r²SCAN on r²SCAN+rVV10 geometries gives intact adsorbed W(CO)6 on Ru(0001), with a quarter layer of O in hcp hollows (2×2) (coverage 0.99 per nm²) (remark: at best metastable, as a reacted form is lower) a Φ_(surface+adsorbate) of 4.98 eV.